First-principles data

Ni$_{4}$CaP$_{3}$ [P4/mmm] by r2SCAN -> elastic constant (C11) 260 GPa, elastic constant (C12) 79.1 GPa, elastic constant (C13) 95.5 GPa, elastic constant (C33) 248 GPa, elastic constant (C44) 82.0 GPa, elastic constant (C66) 51.9 GPa
Nb2V3Si4 [P21/c] by r2SCAN -> elastic constant (C46) -7.1 GPa
PtRh$_{4}$ [Immm] by r2SCAN -> elastic constant (C44) 179 GPa, elastic constant (C55) 114 GPa, elastic constant (C66) 178 GPa
Al$_{3}$Ir$_{4}$Mn [I4/mmm] by r2SCAN -> elastic constant (C11) 428 GPa, elastic constant (C12) 134 GPa, elastic constant (C13) 170 GPa, elastic constant (C33) 386 GPa, elastic constant (C44) 149 GPa, elastic constant (C66) 114 GPa
Zr$_{2}$CSe MAX phase by r2SCAN -> elastic constant (C11) 285 GPa, elastic constant (C12) 85.2 GPa, elastic constant (C13) 96.1 GPa, elastic constant (C33) 308 GPa, elastic constant (C44) 128 GPa
mazorite (tribarium phosphate) by r2SCAN -> elastic constant (C11) 130 GPa, elastic constant (C12) 62.2 GPa, elastic constant (C13) 48.4 GPa, elastic constant (C33) 146 GPa, elastic constant (C44) 39.9 GPa, elastic constant (C14) -10.9 GPa
ScMg$_{2}$PN$_{4}$ [Pmn2$_{1}$] by r2SCAN -> elastic constant (C44) 76.3 GPa, elastic constant (C55) 97.5 GPa, elastic constant (C66) 78.2 GPa
CuC$_{10}$N$_{3}$H$_{9}$Cl$_{2}$ [C2] by r2SCAN+rVV10 -> elastic constant (C11) 20.0 GPa, elastic constant (C12) 5.5 GPa, elastic constant (C13) 12.8 GPa, elastic constant (C22) 43.8 GPa, elastic constant (C23) 10.6 GPa, elastic constant (C33) 21.7 GPa